Calculated properties

Task: estimate the r²SCAN result for Co3MnTe4 (P-43m).
Answer: DOS(EF) (with SOC) 0.15 per eV per atom